Calculated properties

BeCdGe2As4 in I-4 by WC (remark: doubtful: it includes the strain energy of another functional's geometry) -> formation energy -0.07 eV/atom
hexagonal yttrium cobalt germanide (Y2Co3Ge) in P63/mmc by PET-OMat-S (machine-learned potential) -> formation energy -0.37 eV/atom
CoCu2Al4 in R-3m by SevenNet-0 (machine-learned potential) -> formation energy -0.19 eV/atom
orthorhombic ordered Ba0.5Sr0.5CaZnN2 in Amm2 by SevenNet-0 (machine-learned potential) -> formation energy -0.57 eV/atom
hexagonal Nb3MoCo3 intermetallic in P6mm by RPA@r2SCAN -> formation energy -0.12 eV/atom
Sc2ZrAl5 in I4/mmm by r2SCAN+D3(BJ)-ATM+SOC (remark: doubtful: it includes the strain energy of another functional's geometry) -> formation energy -0.51 eV/atom
monoclinic Ag2IrCu21 intermetallic in P2/m by PBEsol -> formation energy 0.06 eV/atom
monoclinic HfSeTe in Pm by r2SCAN+rVV10+SOC (remark: doubtful: it includes the strain energy of another functional's geometry) -> formation energy -1.25 eV/atom
Mg7In2 in P-31m by HSE06 (remark: doubtful: it includes the strain energy of another functional's geometry) -> formation energy -0.05 eV/atom
orthorhombic ScNiCu intermetallic in Cmcm by PBEsol -> formation energy -0.38 eV/atom
monoclinic ordered In0.375Ga0.625P0.5As0.5 in Cm by PBEsol -> formation energy -0.26 eV/atom
orthorhombic BaSr3RhAu intermetallic in Pmm2 by PET-OMat-S (machine-learned potential) -> formation energy -0.34 eV/atom